formula & space group & case & functional & result \\
\hline
LiZr$_3$Pd$_2$N (lithium zirconium palladium nitride) & Fd$\bar{3}$m, No. 227 & - & DFT-PBEsol & V/N 15 Å³/atom \\
calcite-type ScBO3 & R-3c & Be on B's site & derived from HSE06, and from the study of a defect (r²SCAN, against HSE06's band edges, with one trapped carrier's self-interaction removed) & impurity acceptor level depth, measured from the closest band edge 1.42 eV \\